{"compound": "ligand redistribution Ga(C2H5)3(g) + In(CH3)3(g) → Ga(C2H5)2(CH3)(g) + In(C2H5)(CH3)2(g)", "method": "ωB97X-D3(BJ)", "Ga-C distance (new bond, first product) [angstrom]": 1.97, "Ga-C Mayer BO (bond formed, product 1)": 1.05, "Hirshfeld atomic charge of gallium in product 1 [e]": 0.51, "d(In–C) of the new bond in the second product [angstrom]": 2.16, "Mayer bond order (MBO) of the newly formed In–C bond in the second product": 0.97, "Hirshfeld charge of the indium atom in the second product [e]": 0.59}
{"compound": "the transition state of the gas-phase ligand exchange Ga(CH3)3 + SiF4 → Ga(CH3)2F + SiF3CH3", "system": "singlet path", "method": "ωB97X-D3(BJ)", "breaking gallium–carbon bond distance [angstrom]": 2.39, "MBO(Ga–C) for the breaking bond": 0.27, "breaking silicon–fluorine bond distance [angstrom]": 1.79, "MBO(Si–F) for the breaking bond": 0.65, "interatomic distance R(Ga-F) of the incipient bond [angstrom]": 1.95, "Mayer's bond order for the nascent gallium-fluorine bond": 0.45}
{"compound": "transition state of the gas-phase ligand exchange Ga(CH3)3 + Si(CH3)3(N(CH3)2) → Ga(N(CH3)2)(CH3)2 + Si(CH3)4", "system": "on the singlet potential energy surface", "method": "ωB97X-D3(BJ)", "breaking gallium–carbon bond distance [angstrom]": 2.20, "MBO(Ga–C) for the breaking bond": 0.48, "breaking silicon–nitrogen bond distance [angstrom]": 2.05, "MBO(Si–N) for the breaking bond": 0.57, "interatomic distance R(Ga-N) of the incipient bond [angstrom]": 1.97, "Mayer's bond order for the nascent gallium-nitrogen bond": 0.60}
{"compound": "protolytic elimination of CH4 from Ga(CH3O)2(CH3) + CH3OH to form Ga(CH3O)3 in the gas phase", "method": "ωB97X-D3(BJ)", "internuclear separation of the reacting Ga–C bond in the first reactant [angstrom]": 1.94, "Mayer bond order of the reacting Ga-C bond in the first reactant": 1.11, "first reactant's Hirshfeld charge on gallium [e]": 0.62, "separation between the H and O atoms of the second reactant's reacting bond [angstrom]": 0.96, "Mayer bond order of the reacting H-O bond in the second reactant": 0.98}